Relaxed structures from a DFT study of these cases:
- tetrakis(dimethylamido)hafnium adsorbed on a full inhibitor layer of tris(dimethylamino)(methyl)silane (bound by SiMe(NMe2)3 → SiC5H15N2* + C2H6N*; 1.3 per nm²) on bare W(110)
- the reaction Hf(NMe2)4 → C8H23HfN4* + H* (by C-H scission; Hf(NMe2)4 = tetrakis(dimethylamido)hafnium) at a full inhibitor layer of tris(dimethylamino)(methyl)silane (bound by SiMe(NMe2)3 → SiC5H15N2* + C2H6N*; 1.3 per nm²) on bare W(110)
- the reaction Hf(NMe2)4 → Hf(NMe2)3* + NMe2* (Hf(NMe2)4 = tetrakis(dimethylamido)hafnium) at a full inhibitor layer of tris(dimethylamino)(methyl)silane (bound by SiMe(NMe2)3 → SiC5H15N2* + C2H6N*; 1.3 per nm²) on bare W(110)
- the reaction [C5H15N2Si]* + Hf(NMe2)4 → NMe2* + [C5H15N2Si]Hf(NMe2)3* (Hf(NMe2)4 = tetrakis(dimethylamido)hafnium) at a full inhibitor layer of tris(dimethylamino)(methyl)silane (bound by SiMe(NMe2)3 → SiC5H15N2* + C2H6N*; 1.3 per nm²) on bare W(110)
- tetrakis(dimethylamido)hafnium adsorbed on a full inhibitor layer of tris(dimethylamino)(methyl)silane (bound by SiMe(NMe2)3 → SiC5H15N2* + C2H6N*; 1.3 per nm²), less one molecule per cell, on bare W(110)
- the reaction Hf(NMe2)4 → C8H23HfN4* + H* (by C-H scission; Hf(NMe2)4 = tetrakis(dimethylamido)hafnium) at a full inhibitor layer of tris(dimethylamino)(methyl)silane (bound by SiMe(NMe2)3 → SiC5H15N2* + C2H6N*; 1.3 per nm²), less one molecule per cell, on bare W(110)

They can include metastable forms and reference structures, such as a clean host or a free molecule. Learned potentials proposed many of the starting structures, and made any amorphous part.

A slab (C15H45HfN7SiW84), relaxed in r2SCAN+rVV10 with the first 42 atoms held:
153
Lattice="12.9382 0 0 -5.9863 11.47 0 0 0 27.5" pbc="T T F"
W 3.862 0.273 6
W 11.586 0.819 6
W 6.373 1.365 6
W 1.159 1.912 6
W 8.883 2.458 6
W 3.669 3.004 6
W -1.545 3.55 6
W 6.179 4.096 6
W 0.965 4.643 6
W 8.69 5.189 6
W 3.476 5.735 6
W -1.738 6.281 6
W 5.986 6.827 6
W 0.772 7.374 6
W 8.497 7.92 6
W 3.283 8.466 6
W -1.931 9.012 6
W 5.793 9.558 6
W 0.579 10.104 6
W -4.635 10.651 6
W 3.09 11.197 6
W 0 0 8.235
W 7.724 0.546 8.235
W 2.51 1.092 8.235
W 10.235 1.639 8.235
W 5.021 2.185 8.235
W -0.193 2.731 8.235
W 7.531 3.277 8.235
W 2.317 3.823 8.235
W 10.042 4.37 8.235
W 4.828 4.916 8.235
W -0.386 5.462 8.235
W 7.338 6.008 8.235
W 2.124 6.554 8.235
W -3.09 7.101 8.235
W 4.635 7.647 8.235
W -0.579 8.193 8.235
W 7.145 8.739 8.235
W 1.931 9.285 8.235
W -3.283 9.832 8.235
W 4.441 10.378 8.235
W -0.772 10.924 8.235
W 3.854 0.286 10.475
W 11.591 0.843 10.464
W 6.358 1.348 10.486
W 1.157 1.921 10.469
W 8.878 2.447 10.501
W 3.67 2.998 10.462
W -1.541 3.559 10.486
W 6.173 4.074 10.467
W 0.972 4.625 10.463
W 8.692 5.179 10.473
W 3.488 5.751 10.465
W -1.756 6.271 10.455
W 5.999 6.837 10.476
W 0.781 7.384 10.458
W 8.502 7.932 10.478
W 3.293 8.45 10.457
W -1.938 9.015 10.456
W 5.792 9.549 10.48
W 0.59 10.118 10.477
W -4.644 10.638 10.471
W 3.075 11.179 10.488
W 2.487 1.131 12.59
W 10.234 1.642 12.616
W 7.534 3.244 12.622
W 2.324 3.84 12.605
W 4.828 4.934 12.583
W -0.337 5.461 12.628
W 7.337 5.982 12.578
W 2.157 6.549 12.622
W -3.084 7.099 12.596
W -0.572 8.154 12.562
W 4.456 10.423 12.57
W -0.858 10.945 12.637
W 6.944 11.469 12.589
W 4.698 7.621 12.747
W 7.153 8.772 12.738
W 1.89 9.266 12.741
W -3.275 9.815 12.707
W 7.706 0.52 12.821
W 5.002 2.209 12.782
W -0.201 2.734 12.79
W 10.015 4.365 12.771
H 3.644 9.007 13.592
N 5.961 8.166 14.504
N -2.098 10.461 14.745
H 6.835 6.23 14.783
H -2.303 6.83 14.767
H 2.816 0.819 14.875
Si -0.886 4.574 14.867
C 1.705 9.936 14.85
H 5.181 10.099 14.915
H 7.365 2.768 15.025
N 1.703 11.422 14.978
H 10.686 1.789 15.096
N 5.263 2.501 15.131
N -0.421 2.812 15.104
N 10.246 4.782 15.095
Hf 5.648 0.414 15.241
H 8.942 6.429 15.215
H -1.234 8.575 15.187
H 0.748 9.524 15.223
H 3.973 4.165 15.354
H 6.44 4.236 15.375
C -2.948 6.196 15.399
C 6.42 7.072 15.362
C 5.525 9.206 15.447
C -3.068 11.34 15.43
H 1.543 3.449 15.474
H 2.475 9.525 15.512
H -4.057 10.875 15.491
H 12.076 0.822 15.577
C 6.493 3.161 15.573
H -2.952 8.725 15.603
C -1.993 9.253 15.59
H 9.666 0.075 15.675
H 1.243 1.72 15.732
C 11.616 1.812 15.667
H 3.256 2.603 15.749
H 9.411 3.001 15.837
C 4.165 3.185 15.816
C 0.833 2.722 15.86
H 5.591 6.647 15.946
C 8.659 0.37 15.985
H 8.636 1.448 16.116
C 9.515 4.036 16.123
H 7.199 7.424 16.055
H 4.711 8.835 16.086
H 6.36 9.523 16.089
H 8.518 4.467 16.23
H -0.392 6.528 16.314
H 0.938 5.398 16.369
C -0.15 5.466 16.378
H -2.702 6.441 16.442
H 3.244 0.115 16.456
H -1.724 9.523 16.618
H 11.391 2.014 16.724
H 6.669 3.007 16.651
H 0.666 2.909 16.929
H 4.409 3.352 16.874
H 2.452 11.375 16.95
H 10.018 4.104 17.097
H -0.518 5.083 17.338
H 0.901 9.743 17.336
N -0.332 11.458 17.306
H 4.329 1.562 17.791
C 0.329 10.378 18.013
C 4.885 0.754 18.267
H -0.4 9.736 18.537
H 4.155 0.121 18.801
H 1.018 10.758 18.784
H 5.529 1.207 19.038
